Calculated properties

DD-PBE0 on HSE06 geometries gives silicon-site rhodium in 4H-SiC (4H polytype, charge -1, spin 1, on the hexagonal site of Si, about Cs symmetry, nucleus: Si with 4 C at 1.84 to 1.90 Å, 3.1 Å from the atom with the most spin, mean of 2 alike) (remark: the ground state is unsure) a Voronoi spin population of the atom of 0.033 electrons.